| Formula | Space group | System | Method | Remark | Result |
|---|---|---|---|---|---|
| diamond cubic Si | Fd-3m | Zn on Si's site, net spin 2 μB at charge 0 and 1 μB at charge -1 | HISS | the spin is unsure; such barriers missed their lab check, and real ones can be far lower | Marcus barrier for electron capture in charge state 0 0.94 eV; Marcus barrier for valence-band hole capture by the -1 charge state 0.09 eV |
| monoclinic HfO2 | P21/c | Ir at an interstitial site (Ir_i), μ_tot(q = +5) = 2 μB, μ_tot(q = +4) = 1 μB | DFT (r2SCAN) | an unsure charge correction; one charge would lose its carrier to a band; the host also self-traps holes; from an extrapolated curve; such barriers missed their lab check, and real ones can be far lower | Marcus barrier for valence-band hole capture by the +4 charge state 0.48 eV |
| beta-Si3N4 | P63/m | Si on N's site next to a vacancy of N, on the N site with 3 Si neighbours at a mean 1.73 Å and the N site with 3 Si neighbours at a mean 1.74 Å, net spin 1 μB at charge +1 and 0 μB at charge 0, in a metastable form at charge +1 | DD-r2SCAN | other motions may carry the capture; such barriers missed their lab check, and real ones can be far lower | Marcus barrier for valence-band hole capture by the 0 charge state 0.28 eV |
| β-Ga2O3 | - | Te at the O position (TeO), at the O site with 3 Ga neighbors (average distance 1.91 Å), spin moment 0 μB in the +2 charge state and 1 μB in the +1 charge state | DD-r2SCAN | a lower electronic state was found; one charge is never the lowest (negative U); one vibration describes it poorly; such barriers missed their lab check, and real ones can be far lower | Marcus barrier for electron capture in charge state +2 0.05 eV |
| bixbyite In2O3 | Ia-3 | Cu at the In position (CuIn), In site, CN = 6 (O), d_avg = 2.19 Å, M = 2 μB (q = 0), 1 μB (q = -1), metastable at q = 0 | hybrid DFT (HSE06) | such barriers missed their lab check, and real ones can be far lower | Marcus barrier for electron capture in charge state 0 0.02 eV |
| wurtzite GaN | P63mc | defect pair of Si at the Ga position and a N vacancy defect (SiGa–VN), μ_tot(q = +2) = 0 μB, μ_tot(q = +1) = 1 μB | DFT (r2SCAN) | the pair isn't bound at some charges; such barriers missed their lab check, and real ones can be far lower | Marcus barrier for electron capture in charge state +2 0.00 eV; Eb,p (classical, CC diagram, q = +1 before capture) 0.54 eV; Marcus barrier for valence-band hole capture by the +1 charge state 0.47 eV |
| alpha-quartz SiO2 | P3221 | Hf on Si's site next to a vacancy of O, net spin 0 μB at charge +2 and 1 μB at charge +1, in a metastable form at charge +1 | hybrid DFT (HSE06) | it has rearranged away from the named sites; one charge is never the lowest (negative U); an unsure charge correction; other motions may carry the capture; one vibration describes it poorly; such barriers missed their lab check, and real ones can be far lower | Marcus barrier for electron capture in charge state +2 0.29 eV |
| zincblende GaAs | F-43m | Ir at an interstitial site (Ir_i), total magnetization (μB): 2 for q = +1, 1 for q = 0, metastable minimum for q = +1 | DFT (r2SCAN) | the spin is unsure; other motions may carry the capture; from an extrapolated curve; such barriers missed their lab check, and real ones can be far lower | Marcus barrier for electron capture in charge state +1 0.28 eV |
| 4H-SiC | - | S at the C position (SC), at the h site of C, total magnetic moment 1 μ_B for q = +1 and 0 μ_B for q = 0 | hybrid DFT (HSE06) | such barriers missed their lab check, and real ones can be far lower | Marcus barrier for electron capture in charge state +1 0.00 eV; Eb,p (classical, CC diagram, q = 0 before capture) 2.27 eV |
| monoclinic ZrO2 | P21/c | Re on Zr's site, net spin 1 μB at charge +2 and 2 μB at charge +1 | DD-r2SCAN | the host also self-traps holes; such barriers missed their lab check, and real ones can be far lower | Marcus barrier for valence-band hole capture by the +1 charge state 0.36 eV |